Computed values

monoclinic Cs$_{3}$RbCd$_{2}$Pb$_{2}$ in Pm, monoclinic, neutral lead on the cadmium site, 32-atom supercell, referenced to the pure elements | LDA (remark: doubtful: it includes the strain energy of another functional's geometry) | formation energy: 0.01 eV